Calculated properties

## MoO$_2$NCl adsorbed on the Mo/N-terminated (001) surface of β-Mo$_2$N
rev-vdW-DF2 results
Mo-O bond length within the adsorbate: 1.97 Å